Simulation summary

PBEsol on r²SCAN+rVV10 geometries predicts that a Pca2_1 Hf0.5Zr0.5O2 (011) slab in vacuum (8 cation layers) (polar axis c, Hf and Zr in alternate planes, at -3% biaxial strain, bare) (remark: not checked against measurements) has a parent-crystal energy at the film's strain, referenced to the bulk monoclinic P21/c phase at zero strain of 121.2 meV per cation.